First-principles data

According to vdW-DF2, Cd₆Zn₃MgS₂Te₈ [No. 1] (remark: doubtful: it includes the strain energy of another functional's geometry) has an E_mix (ref. Mg₂Cd₃STe₄ and Zn₂Cd₃STe₄, both Imm2) of 0.586 meV/atom.